Computed values

NaLuRuH6 (space group F-43m) | HSE06+BSE (remark: doubtful) | ground-state direct-exciton binding energy: 0.741 eV | refractive index n at 589 nm with electron-hole interaction: 2.389
AlBN2 (space group Pmc21), -0.5% isotropic strain within the (001) plane | HSE06+BSE | ground-state direct-exciton binding energy: 0.437 eV | lowest optically allowed excitonic transition energy: 5.675 eV | refractive index n at 589 nm with electron-hole interaction: 2.242
Hf3SiO8 (space group P-43m), on the lattice of Hf3GeO8 | HSE06+BSE | ground-state direct-exciton binding energy: 0.717 eV | lowest optically allowed excitonic transition energy: 5.268 eV | refractive index n at 589 nm with electron-hole interaction: 2.195
LaFClI (space group R3m), +0.75% biaxial strain in the (0001) plane | HSE06+BSE (remark: doubtful) | ground-state direct-exciton binding energy: 0.957 eV | lowest optically allowed excitonic transition energy: 3.337 eV | refractive index n at 589 nm with electron-hole interaction: 2.085
AcGaF6 (space group R-3m) | HSE06+BSE | ground-state direct-exciton binding energy: 1.252 eV | refractive index n at 589 nm with electron-hole interaction: 1.634
InAlCl6 (space group C2), +1% biaxial strain in the (001) plane | HSE06+BSE | ground-state direct-exciton binding energy: 1.314 eV | lowest optically allowed excitonic transition energy: 4.197 eV | refractive index n at 589 nm with electron-hole interaction: 1.940
CrVO4-type AlPO4 | HSE06+BSE | ground-state direct-exciton binding energy: 0.762 eV | lowest optically allowed excitonic transition energy: 6.651 eV | refractive index n at 589 nm with electron-hole interaction: 1.690; vs experiment: AlPO4 (berlinite, P3121): refractive index = 1.524 (at 589 nm)
monoclinic Y2O3 (space group C2/m), +2.25% uniaxial strain along [100] | HSE06+BSE | ground-state direct-exciton binding energy: 0.601 eV | refractive index n at 589 nm with electron-hole interaction: 2.074; vs experiment: unstrained Y2O3 (B, C2/m): refractive index = 1.97 (at 589 nm)